Calculated properties

formula	symmetry	case	functional	remark	result
Sb3Se4	-	2D slab	LDA	doubtful	average DOS within approximately ±0.4 eV of the Fermi level 0.368 states/eV per atom
Y3Au2Al	P4/mmm	-	PBEsol	-	average DOS within approximately ±0.4 eV of the Fermi level 0.637 states/eV per atom
Ba2IrPtGe	P4/nmm	-	HSE06	-	average DOS within approximately ±0.4 eV of the Fermi level 0.313 states/eV per atom
PtAu15	P-6m2	Zn(Au) (site 2 of 5), 6.67% Zn doping	r2SCAN	-	average DOS within approximately ±0.4 eV of the Fermi level 0.292 states/eV per atom
LaRuNiGa2	P4/nmm	-	optB88-vdW	-	average DOS within approximately ±0.4 eV of the Fermi level 0.679 states/eV per atom
Ca5Sb3	P6_3/mcm	In(Sb), substitution level 1/12	r²SCAN+SOC	-	average DOS within approximately ±0.4 eV of the Fermi level 0.259 states/eV per atom
Pd5PbBi	P4/mmm	-	OFR2	-	average DOS within approximately ±0.4 eV of the Fermi level 0.380 states/eV per atom
Sc5Si3	P63/mcm	In substituting for Sc (8-fold site), 1 in 30	r2SCAN	-	average DOS within approximately ±0.4 eV of the Fermi level 0.603 states/eV per atom
Ca2Zn2Bi3	P-1	neutral Bi(i), 28-atom supercell	HSE06	-	average DOS within approximately ±0.4 eV of the Fermi level 0.183 states/eV per atom
blue gold (AuIn2)	-	Ru(In), 12.5% Ru doping	r2SCAN	-	average DOS within approximately ±0.4 eV of the Fermi level 0.477 states/eV per atom; spin polarisation near the Fermi level -17.15 %; highest spin moment of any atom 1.950 μB
Hf3SSe3Te2	P3m1	-	rev-vdW-DF2	-	average DOS within approximately ±0.4 eV of the Fermi level 0.209 states/eV per atom
HfNb2Mo3	P4/mmm	Zr(Nb), substitution level 1/8	PBEsol	-	average DOS within approximately ±0.4 eV of the Fermi level 1.066 states/eV per atom
Au2In3Sn	P-4m2	neutral V(In) (site 1 of 3), 24-atom supercell	r²SCAN+rVV10	-	average DOS within approximately ±0.4 eV of the Fermi level 0.327 states/eV per atom
Ni2Ge (dinickel germanide)	P6_3/mmc	Bi(Ge), substitution level 1/12	HSE06	-	average DOS within approximately ±0.4 eV of the Fermi level 0.396 states/eV per atom
NiRh2S4	Fd-3m	-	MS2	-	average DOS within approximately ±0.4 eV of the Fermi level 0.606 states/eV per atom
BaTiBi3	P63/mmc	Ca substituting for Ba, 1 in 6	r²SCAN+rVV10	-	average DOS within approximately ±0.4 eV of the Fermi level 0.591 states/eV per atom
V7Ir	I4/mmm	neutral Ir(V) (site 1 of 3), 32-atom supercell	r²SCAN+rVV10+SOC	-	average DOS within approximately ±0.4 eV of the Fermi level 0.811 states/eV per atom
WGe2	I4/mmm	-	r2SCAN	-	average DOS within approximately ±0.4 eV of the Fermi level 0.228 states/eV per atom
Hf2GaC	R-3m	-	HSE06	-	average DOS within approximately ±0.4 eV of the Fermi level 0.237 states/eV per atom
Ca2Zn3	Immm	Al substituting for Zn (site 1 of 2), 4.76% Al	PBEsol	-	average DOS within approximately ±0.4 eV of the Fermi level 0.553 states/eV per atom
W3Si5C8	Cm	-	HSE12s	-	average DOS within approximately ±0.4 eV of the Fermi level 0.149 states/eV per atom
Hf3GaN2	P6_3/mmc	neutral C(i), 48-atom supercell	PBEsol	-	average DOS within approximately ±0.4 eV of the Fermi level 0.366 states/eV per atom
YZnFeO6	P312	-	PBEsol	doubtful	average DOS within approximately ±0.4 eV of the Fermi level 0.816 states/eV per atom; spin polarisation near the Fermi level 11.23 %; mixing enthalpy with respect to P-31m YZn2O6 and P-31m YFe2O6 -62.98 meV atom⁻¹
Zr2Pt2GaAl	P-6m2	neutral Al vacancy, 36-atom cell	r²SCAN+SOC	-	average DOS within approximately ±0.4 eV of the Fermi level 0.628 states/eV per atom
CaBSi	P-6m2	C(B), 25% C doping	MN12-SX	-	average DOS within approximately ±0.4 eV of the Fermi level 0.283 states/eV per atom
Ba2RuRhGe2	P-4m2	-	HSE06	doubtful: it relaxed to a cell whose proportions differ from the given one's by over 8%	average DOS within approximately ±0.4 eV of the Fermi level 0.543 states/eV per atom
ScZr4Se8	R-3m	neutral Zr(Se) (4-fold site), 26-atom supercell	r2SCAN	-	average DOS within approximately ±0.4 eV of the Fermi level 0.464 states/eV per atom
Zr2CoS4	Cm	P(S) (site 4 of 4), 12.5% P doping	r²SCAN+rVV10	-	average DOS within approximately ±0.4 eV of the Fermi level 0.238 states/eV per atom; spin polarisation near the Fermi level -56.90 %; total spin magnetic moment of the cell 3.023 μB; highest spin moment of any atom 1.696 μB
Ag3In4Sn	P3m1	-	HSE12	doubtful	average DOS within approximately ±0.4 eV of the Fermi level 0.312 states/eV per atom
TaNbVC2	R3m	B(C) (next to 3 Ta and 3 V), substitution level 1/14	r2SCAN	-	average DOS within approximately ±0.4 eV of the Fermi level 0.394 states/eV per atom
Zr3Ti3CoS2	P-62m	-	r2SCAN	-	average DOS within approximately ±0.4 eV of the Fermi level 0.733 states/eV per atom; Voigt–Reuss–Hill shear modulus 83.90 GPa; aggregate Young's modulus Y (VRH) 211.8 GPa; elastic stiffness c11 242.6 GPa; elastic stiffness c12 85.68 GPa; elastic stiffness c13 109.4 GPa
Ti2AlC	R3m	-	r²SCAN-L	-	average DOS within approximately ±0.4 eV of the Fermi level 0.432 states/eV per atom